Simulation summary

Calculations on an O atom (bonded to 3 In; to 3 In and 1 Zn without the defect; 1.86 Å from the defect) at an O vacancy holding two H (charge +2; as one H on metal and a hydroxyl; the missing O was bonded to 1 In, 1 Ga and 2 Zn; nearest metals Ga at 1.8 Å, Zn at 2.1 Å, In at 2.3 Å, Zn at 2.5 Å and Zn at 3.3 Å) in amorphous InGaZnO4 (cooled at 270 K/ps) with r²SCAN (remark: not checked against measurements; a learned potential made the glass; without the cell's charged background, about 0.2 eV higher per unit of positive charge; with the core hole its sign may differ) yield an O 1s binding energy shift in the initial-state approximation, relative to the O mean in the pristine film of -0.06 eV and an initial-state O 1s core-level binding energy shift relative to the same atom in the defect-free structure of 0.14 eV.